r2SCAN ΔSCF on r2SCAN+rVV10 geometries run on Ge(100)-2×1 surface saturated with H–Ge–Ge–OH dimers, all oriented the same way within a row, surface Ge atom (bonded to 3 Ge, and to Cl of the adsorbate; 1.7 Å below the adsorbate-free surface's top heavy atom) beside reacted Cl2 (split into Cl (on Ge) and Cl (with no bond to the surface)), coverage 0.78 per nm² (remark: a 3p hole stands in for the 3d one; other products may be lower) finished: Ge 3d5/2 core-level binding energy (CLBE, from the surface's pre-adsorption vacuum level, aligned to one measured peak) = 34.37 eV, Ge 3d5/2 binding energy shift relative to the substrate peak = 0.52 eV, initial-state contribution to the Ge 3d5/2 core-level shift relative to the substrate peak = 0.39 eV, final-state contribution to the Ge 3d5/2 core-level shift relative to the substrate peak = 0.13 eV
r2SCAN ΔSCF on r2SCAN+rVV10 geometries run on (100)-oriented Si0.5Ge0.5 in the 2×1 dimer reconstruction with one chemisorbed Cl at every dimer atom, surface Ge atom (bonded to 2 Si and Ge, and to Si of the adsorbate; 1.9 Å below the adsorbate-free surface's top heavy atom) beside reacted Si2H6 (split into ClH3Si (with Cl from the slab, with no bond to the surface) and SiH3 (on Ge)), coverage 0.82 per nm² (remark: its lab check passed, but had no case like this; one random arrangement of the alloy; a 3p hole stands in for the 3d one; other products may be lower) finished: Ge 3d5/2 core-level binding energy (CLBE, from the surface's pre-adsorption vacuum level, aligned to one measured peak) = 34.86 eV, Ge 3d5/2 binding energy shift relative to the substrate peak = -0.12 eV, initial-state contribution to the Ge 3d5/2 core-level shift relative to the substrate peak = -0.21 eV, final-state contribution to the Ge 3d5/2 core-level shift relative to the substrate peak = 0.09 eV